SOGGA run on As1 Cu1 Ga2 Se2 (Cmc21), (010) slab, 3.4-Å-thick slab (remark: doubtful: it includes the strain energy of another functional's geometry) finished: surface energy = 0.35 J/m²
BLYP run on Cl6 Re1 Tl2 (Fm-3m), (111) slab, 16.9-Å-thick slab (remark: not the ground state; doubtful: it includes the strain energy of another functional's geometry) finished: surface energy = 0.04 J/m²
BEEF-vdW run on Ni5 Ti1, (010)-cut slab, thickness ~10 Å, Au replacing the outermost Ni atoms finished: calculated energy gap = 0.00 eV
r2SCAN run on K2TiFeO6 (P4mm), neutral O vacancy (next to 1 Ti), 40-atom cell finished: average displacement of first-nearest-neighbor atoms away from the defect site = 1.222 Å, maximum atomic displacement in the host lattice = 1.222 Å
BEEF-vdW run on La3 Ni1 Sn1 (P63/mmc), Cd_Sn center, on 1 of 6 sublattice sites finished: substitution energy E_sub = 0.83 eV
HSE06 run on A-site-ordered spinel CuInCr4S8, Sn_Cr center, on 1 of 8 sublattice sites finished: electronic DOS in a window of about ±0.4 eV centered on the Fermi energy = 0.053 states/eV per atom, spin polarization near EF = -15.56 %, total spin moment per cell = 20 μB, largest on-site spin moment = 2.992 μB
r2SCAN run on Ag1 Au4 Mg2 Zn1 (P4/mmm), Au_Ag^{0} center, 32-site supercell, all Δμ = 0 relative to the elemental phases finished: formation enthalpy = -0.10 eV
LDA+SOC run on L12 UIr3, (111) slab, 4.6-Å-thick slab finished: electronic DOS in a window of about ±0.2 eV centered on the Fermi energy = 1.745 states/eV per atom
mBJ run on Ag3 Au1 In4 O8 (R-3m) finished: calculated energy gap = 1.43 eV
r2SCAN run on VCrPd6 (P4/mmm), neutral Cr-on-Pd antisite (next to 4 Cr and 8 Pd), 32-atom cell, from the pure elements (remark: doubtful: it includes the strain energy of another functional's geometry) finished: formation enthalpy = 0.63 eV
LDA run on Co1 H3 Sc1 (Cmcm), (100) slab, 5.2-Å-thick slab (remark: doubtful) finished: surface energy = 2.18 J/m²
PBEsol run on BaAs2 (Pc), Pb substituting for As (site 4 of 6), 1 in 24 (remark: doubtful) finished: substitution energy E_sub = 1.01 eV
PBEsol run on Au2 Cu1 Pd2 (C2/m) finished: incompressibility = 185 GPa
PBEsol run on Co10 Cr1 W1 (Cm) (remark: doubtful: it relaxed to a cell whose proportions differ from the given one's by over 8%) finished: calculated energy gap = 0.00 eV
r2SCAN run on Cu4 Mn1 Te4 (I-42m) (remark: doubtful: it includes the strain energy of another functional's geometry) finished: formation enthalpy = -0.18 eV per atom
HSEsol run on Hf2ZrNbN4 (I-4m2) finished: calculated energy gap = 0.00 eV
MACE-MPA-0 (machine-learned potential) run on beta-Sr2SiO4 (P21/c), In_Si center, on 1 of 4 sublattice sites finished: substitution energy E_sub = 7.08 eV
r2SCAN run on CsAlTe3 (P21/c), neutral Ar interstitial, 40-atom cell, from the pure elements (remark: doubtful: it includes the strain energy of another functional's geometry) finished: formation enthalpy = 0.81 eV
MS1 run on P4 V1 (C2/c), (001) slab, 8.1-Å-thick slab finished: E_vac − EF = 5.11 eV
SOGGA run on Au4 Ca3 Ge2 (C2/m), (001) slab, 15.9-Å-thick slab finished: E_vac − EF = 3.62 eV
RS-DDH run on Cl6 Li1 Sb1 Tl2 (C2/m), Ge_Sb center, on 1 of 4 sublattice sites finished: calculated largest energy gap near the Fermi level = 2.157 eV, calculated energy gap between occupied and unoccupied states = 1.756 eV, total spin moment per cell = 1 μB, largest on-site spin moment = 0.295 μB
PET-MAD-S 1.6 (machine-learned potential) run on alpha-TiAu, Pt_Au center, on 1 of 16 sublattice sites finished: substitution energy E_sub = -0.78 eV
OFR2 run on Co1 Hf3 Nb2 Sb2 Ti1 (Amm2) finished: formation enthalpy = -0.38 eV per atom
r2SCAN run on CuSeO4 (C2/c), Nb substituting for Se, 1 in 6 finished: a = 7.886 Å, lattice parameter b = 5.848 Å, unit-cell parameter c = 7.686 Å, average distance from the dopant site to its 4 nearest neighbors = 1.849 Å, ΔV/V (per-atom volumes) = 2.775 %